formula  space group  system  method  remark  result
ordered Mg0.5Cd0.5Te  R3m  silver-on-magnesium substitution (Ag_Mg) (site 1 of 2), 1 in 8  TM  doubtful  net spin moment of the cell 0.481 μB; largest spin moment on one atom 0.059 μB
CdSbO3  R3  neutral cadmium vacancy defect (Vac_Cd) (site 2 of 2), 30-atom cell  HSEsol  doubtful  net spin moment of the cell 0.222 μB; largest spin moment on one atom 0.133 μB
BiLi2NaBr6  R3  neutral bromine vacancy defect (Vac_Br) (site 2 of 2), 40-atom cell  r²SCAN  -  net spin moment of the cell 1 μB; largest spin moment on one atom 0.425 μB
LiCoC4O4  P-43m  B substituting for C, 12.5% B  GGA-PBEsol  -  net spin moment of the cell 1.001 μB; largest spin moment on one atom 0.398 μB
ZnNiY2O6  R-3  aluminum-on-zinc substitution (Al_Zn), 1 in 4  PBEsol+SOC  -  net spin moment of the cell 1 μB; largest spin moment on one atom 0.243 μB; largest orbital moment on one atom, in size 0.018 μB
chalcopyrite InAgTe2  -  tungsten-on-indium substitution (W_In), 1 in 8  r²SCAN  -  net spin moment of the cell 1 μB; largest spin moment on one atom 0.736 μB
CaGeTe2  Pm  aluminum-on-germanium substitution (Al_Ge), 1 in 8  GGA-PBEsol  doubtful  net spin moment of the cell 0.099 μB; largest spin moment on one atom 0.022 μB
ZnIr2Fe  P4/mmm  manganese-on-iridium substitution (Mn_Ir), 1 in 16  GGA-PBEsol  doubtful  net spin moment of the cell 2.772 μB